LaYAl2O6 (Imm2), +3.6% [001]/[100] shear strain; PET-OMAD-S (machine-learned potential); energy difference ΔE with respect to the unstrained lattice 3.194 meV/atom; shear stress 2.760 GPa
Y2TaNbO8 (C2), (001) in-plane biaxial strain of -1%; SevenNet-l3i5 (machine-learned potential); energy difference ΔE with respect to the unstrained lattice 1.471 meV/atom; mean in-plane stress σ∥ (positive = tensile) -1.929 GPa
GaAlN2 (Pmn21), (100) in-plane biaxial strain of +3%; MACE-MPA-0 (machine-learned potential); energy difference ΔE with respect to the unstrained lattice 22.68 meV/atom; mean in-plane stress σ∥ (positive = tensile) 10.72 GPa
SnGeBi4Te8, 2D form, uniaxially strained in-plane by +1%, normal to a shortest lattice vector; PET-OMAD-S (machine-learned potential); energy difference ΔE with respect to the unstrained lattice 0.356 meV/atom; uniaxial stress as force per unit width (positive for tension) 0.493 N/m
WReS4, 2D form, uniaxially strained by +2% along a shortest lattice vector, transverse dimensions unchanged; MACE-MPA-0 (machine-learned potential); energy difference ΔE with respect to the unstrained lattice 4.662 meV/atom; uniaxial stress as force per unit width (positive for tension) 2.446 N/m
monoclinic K2SnBr6, (001) in-plane biaxial strain of -0.5%; GGA-PBEsol; energy difference ΔE with respect to the unstrained lattice 0.088 meV/atom; mean in-plane stress σ∥ (positive = tensile) -0.059 GPa
Al2PCl2Br (P2/m), +1.5% [001]/[010] shear strain; LDA; energy difference ΔE with respect to the unstrained lattice 0.209 meV/atom; shear stress 0.184 GPa
PbBr2 (Pnma), uniaxially strained by +2% along [100], zero transverse strain; r²SCAN+rVV10; energy difference ΔE with respect to the unstrained lattice 0.917 meV/atom; applied uniaxial stress (σ > 0 for tension) 0.514 GPa
Ba3ZrTi2O9 (Pmm2), (001) in-plane biaxial strain of +3.6%, no out-of-plane cell relaxation; rigid-ion Morse (force field) (remark: doubtful); energy difference ΔE with respect to the unstrained lattice 38.11 meV/atom; mean in-plane stress σ∥ (positive = tensile) 11.31 GPa
B2NAs (Pm), +1.5% shear strain between [001] and [010]; PET-MAD-S 1.6 (machine-learned potential) (remark: doubtful: it relaxed to a cell whose proportions differ from the given one's by over 8%); energy difference ΔE with respect to the unstrained lattice 1.310 meV/atom; shear stress 2.612 GPa
Ti3NbCo8 (P-4m2), +1% uniaxial strain along [110]; PET-OMat-S (machine-learned potential); energy difference ΔE with respect to the unstrained lattice 0.806 meV/atom; applied uniaxial stress (σ > 0 for tension) 2.086 GPa
Ga5AlAs6 (C222), (001) in-plane biaxial strain of +2%, no out-of-plane cell relaxation; MACE-MPA-0 (machine-learned potential); energy difference ΔE with respect to the unstrained lattice 8.028 meV/atom; mean in-plane stress σ∥ (positive = tensile) 2.558 GPa